Task: estimate the HSEsol result for CuInZr in #216 (lattice fixed to that of ZrAuIn).
Answer: DOS within ~0.2 eV of E$_F$ 0.150 states/eV per atom